First-principles data

Compound & Symmetry & System & Method & Remark & Result \\
\hline
monoclinic PbSi$_9$ & C2, No. 5 & - & DFT (r2SCAN) & doubtful: it includes the strain energy of another functional's geometry & enthalpy of formation 0.50 eV per atom \\
tetragonal ZnSn$_3$S$_2$Se$_2$ & I4/mmm, No. 139 & - & DFT-PBE & - & density of states within about 0.2 eV of the Fermi energy 0.111 states/eV per atom \\
FeCoSi4 & R-3m & - & PET-OMat-S (machine-learned potential) & - & C44 52.71 GPa \\
orthorhombic SbAlPAs & Pmm2, No. 25 & - & DFT-PBEsol & - & theoretical density 4.191 g/cm³; mean nearest-neighbour (NN) spacing 2.520 angstrom; lattice parameter a 3.913 angstrom; cell parameter along the b axis 3.931 angstrom; cell parameter along the c axis 19.68 angstrom; ⟨d⟩ from the Sb site to its 4 NNs 2.747 angstrom \\
MoSe$_2$ & - & free-standing 2D crystal, biaxial strain ε$_∥$ = -1% & r²SCAN+rVV10 & - & CBM depth below vacuum 3.79 eV \\
rhombohedral V$_3$NiAg$_2$O$_8$ & R$\bar{3}$m, No. 166 & - & DFT (r2SCAN) & - & largest local spin magnetic moment μ$_{spin}$ 1.620 μB \\
rhombohedral Ti$_3$NO$_3$ & R$\bar{3}$m, No. 166 & - & MACE-MPA-0 (machine-learned potential) & - & frequency of the lowest Γ-point optical mode (negative values denote imaginary frequencies) -63.09 cm-1 \\
TiSiO4 & P2 & +2% biaxial strain in the (010) plane & DFT-PBE & doubtful & direction-averaged hole mass m$_h$ (harmonic mean) 2.101 m0 \\